{"formula": "CsCl-type RuSi(110) / 4 atomic planes of hcp Ru(0001) / CsCl-type RuSi(110) junction", "case": "layers bottom-up, 8:15:8 surface cells, max. strain 1.1%, close-packed directions parallel", "xc": "DFT (PBEsol)", "remark": "the same calculation in r2SCAN missed its lab check; an idealized interface", "Wa(Ru/top RuSi) [J m⁻²]": 4.39}
{"formula": "the coincidence interface of Al3Sc(111) with N-terminated wurtzite AlN(000-1)", "case": "matched at 4:13 surface cells, rotated by 13.9°, AlN strained by 3.2% and 3.2%", "xc": "r2SCAN meta-GGA", "remark": "this method missed its lab check; an idealized interface; a lower structure may exist; depends a little on the partner's thickness", "work of adhesion of the interface [J m⁻²]": 3.15}
{"formula": "bcc W(110) / one sheet of h-BN / bcc W(110) junction", "case": "from the bottom layer upward, supercells of 7:9:7 surface cells, maximum applied strain 1.6%, layer-to-layer rotations of 6° then 6° in the close-packed rows, zigzag rows for the sheet", "xc": "vdW-DF-cx", "remark": "the same calculation in r2SCAN missed its lab check; an idealized interface; a layer is distorted or partly rebuilt", "work of adhesion (between the h-BN and the upper W) [J/m²]": 1.45}
{"formula": "MnP-type NiSi(010) / 4 atomic planes of hcp Ru(0001) / MnP-type NiSi(010) junction", "case": "layers given from bottom to top, coincidence supercell of 3:13:3 surface cells, strain ≤ 2.8%, close-packed directions rotated by 3° then 3° from one crystal to the next", "xc": "DFT (PBEsol)", "remark": "the same calculation in r2SCAN missed its lab check; an idealized interface; a lower structure may exist", "Wa(Ru/top NiSi) [J m⁻²]": 4.48}
{"formula": "coincidence interface of NiAl(110) with Si-terminated 3C-SiC(111)", "case": "commensurate 10:14 interface supercell, rotated 10.9°, SiC strained 1.4%/-0.6%", "xc": "r2SCAN meta-GGA", "remark": "this method missed its lab check; an idealized interface; its electronic or magnetic state is unsure", "work of adhesion of the interface [J m⁻²]": 3.04, "work of separation with each face keeping its interfacial atoms [J m⁻²]": 3.04}
{"formula": "fcc Cu(111)/bcc Ta(110)/fcc Cu(111) trilayer with a spacer 7 atomic planes thick", "case": "bottom/middle/top, surface cell ratio 14:10:14, ε_max = 2.1%, in-plane rotation of close-packed rows between adjacent crystals 9° (lower interface), 9° (upper interface), leads co-oriented", "xc": "DFT (PBEsol)", "remark": "the same calculation in r2SCAN missed its lab check; an idealized interface", "work of adhesion between the tantalum and the upper copper [J m⁻²]": 3.61}
{"formula": "fcc Rh(111) / 1 atomic plane of bcc Mo(110) / fcc Rh(111) junction", "case": "written from the bottom layer up, lattice-matched with 6:5:6 surface cells, strains up to 3%, close-packed rows misoriented by 19° at the lower interface and 19° at the upper, upper lead a twin of the lower", "xc": "DFT (PBEsol)", "remark": "the same calculation in r2SCAN missed its lab check; an idealized interface; a layer is distorted or partly rebuilt", "work of adhesion between the molybdenum and the upper rhodium [J m⁻²]": 5.96}
{"formula": "fcc Rh(111)/hcp Re(0001)/fcc Rh(111) junction with 4 atomic layers of Re", "case": "layer sequence from the bottom, maximum strain of 1.7%, close-packed rows unrotated, leads aligned with each other", "xc": "DFT (PBEsol)", "remark": "the same calculation in r2SCAN missed its lab check; an idealized interface; a lower structure may exist", "work of adhesion between the rhenium and the upper rhodium [J m⁻²]": 6.04}
{"formula": "Cu(111) under a methylated silica monolayer that faces it with 4 methyl groups per Si8O12 cell", "case": "as a model for low-κ dielectrics", "xc": "rev-vdW-DF2", "remark": "not checked against measurements; an idealized interface", "work of adhesion of the interface [J m⁻²]": 0.138}
{"formula": "CsCl-type RhAl(110) / 4 atomic planes of bcc Ta(110) / CsCl-type RhAl(110) junction", "case": "layers given from bottom to top, coincidence supercell of 4:6:4 surface cells, strain ≤ 2.7%, close-packed directions rotated by 16° then 16° from one crystal to the next", "xc": "r2SCAN meta-GGA", "remark": "this method missed its lab check; an idealized interface", "Wa(Ta/top RhAl) [J m⁻²]": 4.08}
{"formula": "N-terminated rock-salt TaN(111) / C11b MoSi2(110) junction", "case": "written bottom/top, 7:3 surface unit cells matched, mismatch strain up to 2.6%, each crystal twisted by 19° from the previous one (close-packed rows)", "xc": "r2SCAN meta-GGA", "remark": "this method missed its lab check; an idealized interface", "work of adhesion between TaN (bottom) and MoSi2 (top) [J m⁻²]": 1.08}
{"formula": "the hcp Ru(0001) / fcc Rh(111) junction", "case": "listed from the bottom up, strained by up to 0.3%, close-packed rows parallel", "xc": "RPBE", "remark": "the same calculation in r2SCAN missed its lab check; an idealized interface", "Wad (Rh on Ru) [J m⁻²]": 4.25}
{"formula": "fcc Cu(111) / 7 atomic planes of N-terminated WC-type TaN(0001) / fcc Cu(111) junction", "case": "written from the bottom layer up, lattice-matched with 4:3:4 surface cells, strains up to 0.4%, close-packed rows misoriented by 30° at the lower interface and 30° at the upper, upper lead a twin of the lower", "xc": "r2SCAN meta-GGA", "remark": "this method missed its lab check; an idealized interface", "interfacial adhesion energy of the top Cu on TaN [J m⁻²]": 2.37}
{"formula": "fcc Ir(111)/bcc Nb(110)/fcc Ir(111) trilayer with a spacer 4 atomic planes thick", "case": "bottom/middle/top, surface cell ratio 6:5:6, ε_max = 0.8%, in-plane rotation of close-packed rows between adjacent crystals 19° (lower interface), 19° (upper interface), leads co-oriented", "xc": "DFT (PBEsol)", "remark": "the same calculation in r2SCAN missed its lab check; an idealized interface", "work of adhesion between the niobium and the upper iridium [J m⁻²]": 5.43}
{"formula": "the coincidence interface of C54 TiSi2(001) with Ti-terminated TiN(111)", "case": "matched at 7:19 surface cells, rotated by 4.2°, TiN strained by -3.1% and -3.6%, with a the shortest axis and c the longest", "xc": "r2SCAN+rVV10", "remark": "the same calculation in r2SCAN missed its lab check; an idealized interface; the partner is strained, as a thick film wouldn't be; the interface was relaxed in a higher electronic state", "work of adhesion of the interface [J m⁻²]": 4.44}
{"formula": "junction of 4 hcp Ru(0001) monolayers sandwiched between bcc Mo(110) electrodes", "case": "layers given from bottom to top, coincidence supercell of 14:15:14 surface cells, strain ≤ 1.8%, close-packed directions rotated by 11° then 11° from one crystal to the next", "xc": "RPBE", "remark": "the same calculation in r2SCAN missed its lab check; an idealized interface", "work of adhesion between the ruthenium and the upper molybdenum [J m⁻²]": 4.23}